Simulation summary

At the B2GP-PLYP-D3(BJ)//ωB97X-D3(BJ) level, the gas-phase dissociative electron attachment e⁻ + SiPhCl3 → SiPhCl2⁻ + Cl (remark: not checked against measurements) shows a thermochemical threshold energy at 0 K of 2.39 eV. According to r2SCAN+rVV10, the etch step (*O)3Si(CH3) + HCl(g) → (*O)3SiCl + CH4(g) (HCl replacing CH3) on amorphous SiO2 with 4.1 Si-CH3 per nm² (at the Si that starts bonded to O at 1.61, O at 1.64, O at 1.66 and C at 1.84 Å, whose 1.84 Å bond breaks, 1.45 nm² cell) (remark: one patch of a glass that a learned potential made; one site of one small amorphous model) has a Si-Cl distance at the transition state (a bond that the reaction forms) of 2.69 Å, a C-H distance at the transition state (a bond that the reaction forms) of 1.28 Å, a Cl-H distance at the transition state (a bond that the reaction breaks) of 1.72 Å, a Si-C distance at the transition state (a bond that the reaction breaks) of 2.12 Å and a lower bound on the transition state's imaginary frequency of 585 cm-1. At the HSE06 hybrid DFT level, the Hf–Zn complex (Hf_In–Zn_Ga) in monoclinic InGaZnO4 (P2/m, no. 10) (ordered-cation model, ground-state structure for each q) (remark: not checked against measurements) shows a transition level above valence band (+1/0) of 0.44 eV, a pressure coefficient of the transition level's height above the valence band (+1/0) of -14 meV/GPa and a pressure coefficient of the transition level's depth below the conduction band (+1/0) of 37 meV/GPa. According to r2SCAN+rVV10, Hf(NEt2)4 adsorbed on amorphous HfO2 with 6.7 OH per nm² (adsorbed as the whole molecule, 0.42 per square nanometre) (remark: one small patch, and a learned potential made the glass; at best metastable, as a reacted form is lower in r2SCAN+rVV10) has a shortest hydrogen bond (O-H···N, from the surface's H to the acceptor) of 2.00 Å, a largest change in Hf-N bond length on adsorption of 0.049 Å and a largest change in C-N bond length on adsorption of 0.012 Å. According to r2SCAN meta-GGA, H impurity at the (11-24) symmetric tilt boundary with [1-100] tilt axis in hexagonal close-packed Ru (optimal segregation site, A = 0.65 nm² per solute atom) has a shortest H-Ru distance from the solute of 1.89 Å, a Bader charge of the H solute of -0.20 e and a Voronoi volume of the H solute of 9.5 Å³. At the transition-state theory on optB88-vdW//r2SCAN+rVV10 level, the reaction HBpin → C6H12BO2* + H* (by C-H scission; HBpin = pinacolborane) on clean (110) surface of molybdenum (cell footprint 1.12 nm², gas pressure set to 10 Pa) (remark: r2SCAN+rVV10 missed its lab check on sticking probabilities; with estimated vibrations) shows a log10 of the rate constant of the reaction from the adsorbed state in s⁻¹ (250 °C) of 6.8.